First-principles data

La2AuAl6Ge4 (10-11) surface in R-3m, film 7.3 angstroms in thickness by GAM (remark: doubtful) -> DOS within ~0.2 eV of E_F 0.411 states/eV per atom
AuAl8 in I4/mmm, (001) surface, 4.0 Å film by DFT-PBEsol -> DOS within ~0.2 eV of E_F 0.491 states/eV per atom
Zn2InAl2 (100) surface in I4/mmm, film 4.0 angstroms in thickness by BEEF-vdW (remark: doubtful) -> DOS within ~0.2 eV of E_F 0.738 states/eV per atom
Ti4Fe in I4/m, (100) surface, 3.5 Å film by DFT-HSE06 -> DOS within ~0.2 eV of E_F 0.831 states/eV per atom
Pt2Cu in I4/mmm, (001) surface, 5.6 Å film by DFT-r2SCAN -> DOS within ~0.2 eV of E_F 1.666 states/eV per atom
CsCl-type RhZn (110) surface, film 10.5 angstroms in thickness by DFT-PBEsol (remark: doubtful: the k-mesh, or the interpolation on it, may be too coarse) -> DOS within ~0.2 eV of E_F 0.931 states/eV per atom
Ta5Mo4 in I4/mmm, (100) surface, 19.3 Å film by DFT-PBEsol -> DOS within ~0.2 eV of E_F 0.794 states/eV per atom
Nb (columbium) in Cccm, (001)-oriented surface, film 21.6 angstroms in thickness by DFT-HSE06 -> DOS within ~0.2 eV of E_F 0.909 states/eV per atom
AuSn4Sb2 in C2/m by DFT-r2SCAN -> DOS within ~0.2 eV of E_F 0.367 states/eV per atom
IrNi3 in P4/mmm by DFT (LDA) -> DOS within ~0.2 eV of E_F 1.817 states/eV per atom, average Fermi velocity 2.047 10⁵ m/s, spin polarization P close to the Fermi level -17.75 %, maximum site-projected spin moment 0.480 μ_B
RuGeSi (001) surface in P4/nmm, film 16.1 angstroms in thickness by DFT-r2SCAN -> DOS within ~0.2 eV of E_F 0.381 states/eV per atom
Y3Co2, (0001)-oriented film, ~12 Å thick, outermost Y replaced by La by DFT-r2SCAN -> DOS within ~0.2 eV of E_F 0.549 states/eV per atom
Pd2AsTe, (11-20)-oriented film, ≈8-Å-thick layer by DFT-PBEsol -> DOS within ~0.2 eV of E_F 0.469 states/eV per atom
ordered HfSe0.5Te1.5 in Pm by vdW-DF3-opt2 -> DOS within ~0.2 eV of E_F 0.188 states/eV per atom
Sc5SbTe4 in I4/m by HISS -> DOS within ~0.2 eV of E_F 0.517 states/eV per atom
Mg3Hf2 in R-3m, (11-20) surface, 7.9 Å film by DFT-HSE06 (remark: doubtful) -> DOS within ~0.2 eV of E_F 0.678 states/eV per atom
Sr4Au2N (100) surface in I4/mmm, film 7.6 angstroms in thickness by rev-vdW-DF2 (remark: doubtful) -> DOS within ~0.2 eV of E_F 0.582 states/eV per atom
Pt2Ni3Al5 (101) surface in P4/mmm, film 11.6 angstroms in thickness by BEEF-vdW -> DOS within ~0.2 eV of E_F 0.428 states/eV per atom
YCo2BGe (100) surface in I4mm, film 7.4 angstroms in thickness by HSE12 -> DOS within ~0.2 eV of E_F 0.264 states/eV per atom
hexagonal FeGe in P6/mmm by DFT-r2SCAN -> DOS within ~0.2 eV of E_F 0.552 states/eV per atom, spin polarization P close to the Fermi level -7.46 %, maximum site-projected spin moment 2.139 μ_B; vs measured: ordered moment = 1.67 μB (hexagonal, for Fe, 4.2 K)
MnP-type nickel monogermanide (110) surface, film 5.8 angstroms in thickness by BEEF-vdW -> DOS within ~0.2 eV of E_F 0.544 states/eV per atom
Sc3ZnAl2 in P4/mmm by DFT-PBEsol -> DOS within ~0.2 eV of E_F 0.532 states/eV per atom
Mn2CoZn in P4mm by DFT-HSE06 -> DOS within ~0.2 eV of E_F 0.556 states/eV per atom, spin polarization P close to the Fermi level -51.03 %, maximum site-projected spin moment 3.576 μ_B
Rh6CoPt2, (100)-oriented film, thickness ≈ 11 Å, indices referred to the ordered cell, Ir substituted for the outermost Rh by DFT-HSE06 (remark: doubtful: the cells may be in different spin or electronic states, so their differences needn't come from the stated change) -> DOS within ~0.2 eV of E_F 0.674 states/eV per atom, spin polarization P close to the Fermi level -14.70 %